amorphous InGaZnO4 of low density (4.75 g/cm³), Ga atom (bonded to 4 O; 3.36 Å from the defect) at interstitial H (charge -1; as H on metal; nearest metals Zn at 1.6 Å, In at 2.1 Å, Zn at 2.1 Å, Ga at 3.0 Å and In at 3.2 Å)
functional: LAK on r²SCAN geometries
remark: such values missed their lab check; a learned potential made the glass; usually not the lowest form at this charge; the sign means little, as η is near 1
quadrupole interaction constant C_Q of the ⁷¹Ga nucleus: 23.9 MHz

amorphous Ga2O3, Ga atom (bonded to 5 O; 3.10 Å from the defect) at interstitial H (charge +1; as a hydroxyl; nearest metals Ga at 2.4 Å, Ga at 2.6 Å, Ga at 2.6 Å, Ga at 3.1 Å and Ga at 3.4 Å)
functional: LAK on r²SCAN geometries
remark: such values missed their lab check; a learned potential made the glass; includes a lasting rearrangement of the glass
quadrupole interaction constant C_Q of the ⁷¹Ga nucleus: -16.1 MHz